First-principles data

| Formula | Symmetry | Case | Theory | Remark | Result |
|---|---|---|---|---|---|
| PH(a) → H(a) + P(a) dissociation step on the Si-terminated CoSi<sub>2</sub>(111) facet | - | - | harmonic transition-state theory on optB88-vdW//rev-vdW-DF2 | the same calculation in rev-vdW-DF2 missed its lab check on barriers | 200 °C forward rate constant, log10(k/s⁻¹) 7.1; 300 °C forward rate constant, log10(k/s⁻¹) 8.2; 400 °C forward rate constant, log10(k/s⁻¹) 8.9; log10 of the reverse rate coefficient in s⁻¹ per surface site at 300 °C, for unit coverages of the reacting species 7.5 |
| a free-standing (101) film of 8 cation layers cut from polar orthorhombic (Pca21) Hf0.5Zr0.5O2 | - | polar axis c, Hf and Zr in alternate planes, bare | HSE06 on r2SCAN+rVV10 geometries | not checked against measurements; includes the effect of the field from its faces' net charge | surface excess energy per unit area relative to the parent crystal, averaged over both sides 1.796 J m-2; energy with respect to the bulk monoclinic (P21/c) phase 582.1 meV per cation |
| dissociation of an isolated SnBrI<sub>2</sub> molecule into SnBrI and I⁻ upon capture of a free electron | - | - | B2GP-PLYP-D3(BJ)//ωB97X-D3(BJ) | not checked against measurements | minimum energy thermochemically required for the reaction at 0 K -1.96 eV |
| 6-cation-layer free-standing (10-10) slab of hexagonal wurtzite ZnO (P63mc) | - | 2×1 lateral supercell (A = 34 Å²), top and bottom surfaces each carrying 2 H<sub>2</sub>O | r2SCAN+rVV10 | not checked against measurements | bulk-normalized polar displacement at the slab center (component along the bulk polarization) 100 %; absolute in-plane polar displacement of the cations with respect to the anions at mid-film 0.624 Å; magnitude of the out-of-plane cation–anion polar displacement at the film center 0.000 Å |
| underdense amorphous InGaZnO<sub>4</sub> of density 5.24 g/cm³ | - | O atom (neighbours Ga at 1.87 Å (which has 3 O), In at 2.12 Å (4 O), In at 2.16 Å (4 O); 1.98 Å from the defect) at an O vacancy (charge +1; the missing O was bonded to 1 In, 1 Ga and 1 Zn; nearest metals Ga at 1.5 Å, Zn at 2.0 Å, In at 2.4 Å, Zn at 3.0 Å and In at 3.6 Å) | LAK on r2SCAN geometries | not checked against measurements; a learned potential made the glass; this form is never the stable one in HSE06 | ¹⁷O a<sub>iso</sub> -56.4 MHz; smallest-magnitude principal component of the oxygen-17 hyperfine interaction -44.5 MHz; ¹⁷O hyperfine principal value (intermediate in magnitude) -44.7 MHz; ¹⁷O HFC tensor principal value of greatest magnitude -80.0 MHz |
| C<sub>2</sub>H<sub>2</sub>(ads) → 2 CH(ads) on IrAl(110) with Al/Ir termination | - | - | optB88-vdW//rev-vdW-DF2 | the same calculation in rev-vdW-DF2 missed its lab check | barrier height from the adsorbed reactant to the transition state 1.98 eV; saddle-point energy with respect to the gaseous reactant -0.61 eV |
| gas-phase reaction AsMe2(NHMe) → AsMe2 + NHMe | - | - | a collision-limit estimate on r2SCAN-D4//PBE0-D3(BJ) | not checked against measurements | maximum possible log10 k∞ at 200 °C, k∞ in s⁻¹ -7.2; maximum possible log10 k∞ at 300 °C, k∞ in s⁻¹ -2.6; maximum possible log10 k∞ at 400 °C, k∞ in s⁻¹ 0.6 |
| clean NiAl(110) surface | - | Cl atom (bonded to Al) of intact adsorbed AlCl3, surface concentration Γ = 1.08 nm⁻² | PBEsol ΔSCF on r2SCAN+rVV10 geometries | its lab check passed, but had no case like this | binding energy of the Cl 2p3/2 photoemission line (zero at the Fermi level, calibrated using one measured line) 198.55 eV |
| adsorbate-free Ru (0001) facet | - | N atom (in C6H18N3Sn; bonded to 2 C and Sn) of reacted Sn(NMe2)4 (split into C6H18N3Sn (on Ru) and C2H6N (on Ru)), surface concentration Γ = 0.99 nm⁻² | r2SCAN on r2SCAN+rVV10 geometries | other products may be lower; the hole is probably overscreened in this small cell; a charge-transfer final state, so the main line may lie higher | Bader charge of N with the core hole (hole charge included) -1.18 e; gain in QTAIM electron population of the adsorbate due to the core hole (exaggerates the charge transfer) 0.75 |
| dissociative (e,2e) reaction of gas-phase TaBr<sub>4</sub> leading to neutral TaBr<sub>3</sub> and the Br⁺ ion | - | - | r2SCAN-D4//ωB97X-D3(BJ) | not checked against measurements; a ground state's spin is unsure | minimum energy thermochemically required for the reaction at 0 K 15.73 eV |
| reactant complex of the gas-phase ligand exchange Cu(acac)2 + AlH3 → CuH(acac) + AlH2(acac) | - | doublet; acac: acetylacetonate | ωB97X-D3(BJ) | - | Cu–O separation for the bond that undergoes scission in the reaction 1.97 Å; Mayer bond index of the Cu-O bond that the reaction cleaves 0.87; Al–H separation for the bond that undergoes scission in the reaction 1.64 Å; Mayer bond index of the Al-H bond that the reaction cleaves 0.80; distance between the Cu and H atoms that become bonded in the reaction 2.10 Å; Mayer bond order of the new Cu–H bond made by the reaction 0.17 |
| TiO<sub>2</sub>:Sc (rutile, 2 Sc_Ti + 1 V_O in 8 f.u.) | - | (101) epilayer commensurately strained on SnO<sub>2</sub>, most stable atomic arrangement identified, sp. gr. P1 | r2SCAN+rVV10 | not checked against measurements | strain energy E<sub>strain</sub> relative to the zero-stress cell 44.3 meV per formula unit; average biaxial stress (+ tensile, − compressive) 7.3 GPa; ε<sub>in</sub>-plane imposed through the basal lattice constant (tensile strain positive) 2.37 %; in-plane film strain due to the mismatch in c (positive if tensile) 4.79 % |
| Cu substituting for Ru at the Σ9 (221)[1-10] symmetric tilt grain boundary in CsCl-type RuAl | - | solute concentration at the boundary of 1 atom/0.80 nm² | RPBE | not checked against measurements | Rice-Wang strengthening energy per solute atom (positive = strengthening, negative = embrittling), solute in its most stable site on either fracture surface -1.18 eV |
| [Zn(C<sub>2</sub>H<sub>2</sub>N<sub>3</sub>)(H<sub>2</sub>O)<sub>5</sub>]+ in aqueous media | - | octahedral, singlet, ligand bound by 1 ring N; ligand, in any protonation state: 1,2,3-triazole | B3LYP-D4/C-PCM with no outer waters | - | max. harmonic vib. freq. 3825 1/cm |
| platinum silicide | Pnma, No. 62 | point defect P<sub>Si</sub> | PBEsol | not checked against measurements; the crystal distorts easily, so it may depend on the cell | formation energy relative to the most stable P site in the extreme Pt-rich limit, where a native defect has zero formation energy 0.00 eV; formation energy relative to the most stable P site in the extreme Si-rich limit, where a native defect has zero formation energy 0.24 eV; ΔE<sub>f</sub> relative to the most stable P site (midpoint chemical potentials) 0.00 eV |
| hexagonal lanthanum oxide | P-3m1, No. 164 | point defect V<sub>O</sub>, charge -2, spin 1, on the O site with 4 La at a mean 2.39 Å, about C3v symmetry, nucleus: O with 4 La at 2.31 to 2.44 Å, 2.42 Å from the atom with the most spin, mean of 3 alike | HSE06 | - | ¹⁷O HFC principal value A<sub>ii</sub> (lowest in magnitude) -1.34 MHz; ¹⁷O principal hyperfine coupling constant (middle by magnitude) 1.76 MHz; oxygen-17 hyperfine interaction tensor eigenvalue farthest from zero -5.00 MHz; core spin-polarisation contribution to A<sub>iso</sub>(¹⁷O) 2.00 MHz |